{"compound": "ordered In1.5Ga0.5O3", "space_group": "Ia-3", "method": "r2SCAN", "electronic permittivity by r2SCAN": 4.28}
{"compound": "AgHgGaS3", "space_group": "Cm", "method": "r2SCAN", "electronic permittivity by r2SCAN": 7.61}
{"compound": "Ca2In2S5", "space_group": "P-3m1", "method": "r2SCAN", "electronic permittivity by r2SCAN": 5.06}
{"compound": "ZrNbO4F", "space_group": "P2221", "method": "r2SCAN", "electronic permittivity by r2SCAN": 4.27}